According to DFT (r2SCAN), H-decorated O vacancy near the interface of amorphous Al₂O₃ on amorphous InGaZnO₄ (z = 2.5 Å into amorphous InGaZnO₄, with z = 0 at interface 2) (remark: one site in one model; a nearby site is lower; a lower state of another sort isn't counted; a lower structure may be missing; the passivant doesn't stay bonded at the defect; includes a wider rearrangement of the stack; its depth differs with its charge; not checked against measurements) has a binding energy (positive if bound) relative to interstitial H 4.7 Å into the amorphous InGaZnO₄, Fermi level at the VBM of amorphous InGaZnO₄ of 0.53 eV.